Simulation summary

r2SCAN+rVV10 run on Ba2Sc2Ge2O (I4/mmm) finished: states at the Fermi level per eV per atom of its element (Ba 5d) = 0.009, states at the Fermi level per eV per atom of its element (Sc 3d) = 0.011, states at the Fermi level per eV per atom of its element (Ge 4s) = 0.00, states at the Fermi level per eV per atom of its element (Ge 4p) = 0.017, states at the Fermi level per eV per atom of its element (O 2p) = 0.002
DFT-r2SCAN run on Sc3TiCu2 (P4mm) finished: states at the Fermi level per eV per atom of its element (Sc 3d) = 0.89, states at the Fermi level per eV per atom of its element (Ti 3d) = 0.81, states at the Fermi level per eV per atom of its element (Cu 3d) = 0.11
DFT-r2SCAN run on Ti6IrPd5 (Immm) finished: states at the Fermi level per eV per atom of its element (Ti 3d) = 1.06, states at the Fermi level per eV per atom of its element (Ir 5d) = 0.22, states at the Fermi level per eV per atom of its element (Pd 4d) = 0.22
DFT-r2SCAN run on CaCo2P2 (I4/mmm) finished: states at the Fermi level per eV per atom of its element (Ca 3d) = 0.27, states at the Fermi level per eV per atom of its element (Co 3d) = 0.60, states at the Fermi level per eV per atom of its element (P 3p) = 0.23
r2SCAN+rVV10 run on PtAsSe4 (C2/m) finished: states at the Fermi level per eV per atom of its element (Pt 5d) = 0.27, states at the Fermi level per eV per atom of its element (As 4s) = 0.34, states at the Fermi level per eV per atom of its element (As 4p) = 0.050, states at the Fermi level per eV per atom of its element (Se 4p) = 0.45
DFT-r2SCAN run on Mg3Rh5P2 (P4/mbm) finished: states at the Fermi level per eV per atom of its element (Rh 4d) = 0.32, states at the Fermi level per eV per atom of its element (P 3p) = 0.21
r2SCAN+rVV10 run on PuSn2I6 (C2/m) finished: states at the Fermi level per eV per atom of its element (Pu 6d) = 0.022, states at the Fermi level per eV per atom of its element (Pu 5f) = 1.10, states at the Fermi level per eV per atom of its element (Sn 5s) = 0.00, states at the Fermi level per eV per atom of its element (Sn 5p) = 0.028, states at the Fermi level per eV per atom of its element (I 5p) = 0.005
DFT-r2SCAN run on TiGa6 (P63/mmc) finished: states at the Fermi level per eV per atom of its element (Ti 3d) = 0.83, states at the Fermi level per eV per atom of its element (Ga 4s) = 0.072, states at the Fermi level per eV per atom of its element (Ga 4p) = 0.22
DFT-r2SCAN run on Cr2NiRh2 (C2/m) finished: states at the Fermi level per eV per atom of its element (Cr 3d) = 0.63, states at the Fermi level per eV per atom of its element (Ni 3d) = 0.61, states at the Fermi level per eV per atom of its element (Rh 4d) = 0.60
DFT-r2SCAN run on Cu2GaAl2 (Pmmn) finished: states at the Fermi level per eV per atom of its element (Cu 3d) = 0.052, states at the Fermi level per eV per atom of its element (Ga 4s) = 0.063, states at the Fermi level per eV per atom of its element (Ga 4p) = 0.18, states at the Fermi level per eV per atom of its element (Al 3p) = 0.16
DFT-r2SCAN run on YSc2InO (P4/mmm) finished: states at the Fermi level per eV per atom of its element (Y 4d) = 0.94, states at the Fermi level per eV per atom of its element (Sc 3d) = 1.13, states at the Fermi level per eV per atom of its element (In 5s) = 0.002, states at the Fermi level per eV per atom of its element (In 5p) = 0.062, states at the Fermi level per eV per atom of its element (O 2p) = 0.071
DFT-r2SCAN run on Zr2In3 (P4/m) finished: states at the Fermi level per eV per atom of its element (Zr 4d) = 0.90, states at the Fermi level per eV per atom of its element (In 5s) = 0.034, states at the Fermi level per eV per atom of its element (In 5p) = 0.17
DFT-r2SCAN run on LiPd2Tl (I4/mmm) finished: states at the Fermi level per eV per atom of its element (Pd 4d) = 0.13, states at the Fermi level per eV per atom of its element (Tl 6s) = 0.069, states at the Fermi level per eV per atom of its element (Tl 6p) = 0.43
DFT-r2SCAN run on Ca3Mg2In3 (Immm) finished: states at the Fermi level per eV per atom of its element (Ca 3d) = 0.34, states at the Fermi level per eV per atom of its element (In 5s) = 0.045, states at the Fermi level per eV per atom of its element (In 5p) = 0.45
DFT-r2SCAN run on Ti2SiP3 (P-4m2) finished: states at the Fermi level per eV per atom of its element (Ti 3d) = 0.46, states at the Fermi level per eV per atom of its element (Si 3p) = 0.096, states at the Fermi level per eV per atom of its element (P 3p) = 0.14
DFT-r2SCAN run on La3Pd4Al4 (Immm) finished: states at the Fermi level per eV per atom of its element (La 5d) = 0.72, states at the Fermi level per eV per atom of its element (La 4f) = 0.070, states at the Fermi level per eV per atom of its element (Pd 4d) = 0.11, states at the Fermi level per eV per atom of its element (Al 3p) = 0.35